Crystal; Space group; Functional; Remark; ΔH_f [eV per atom]
Sn2Cs2Br3I3; Pmmm; WC; doubtful: it includes the strain energy of another functional's geometry; -1.19
ordered AuIn1.25Ga0.75; P-43m; MACE-MPA-0 (machine-learned potential); -; -0.22